Calculated properties

A gain peak (mostly the O-H stretch of weakly hydrogen-bonded OH bonded to Si; the 2nd highest in wavenumber of 3 such) in the infrared difference spectrum (after less before, reacting groups only, field normal to the surface, 20 cm-1 line width) of the step O-H* + HfCp2Cl2 → O-Hf(C5H5)2Cl* + HCl on α-cristobalite SiO2(101) surface with 4.9 single silanol groups per nm² (1.6 nm² per periodic cell) was studied in r²SCAN+rVV10 (remark: such values missed their lab check in r2SCAN+rVV10; the product may have lower forms), where its band position (harmonic approximation) equals 3738 cm⁻¹.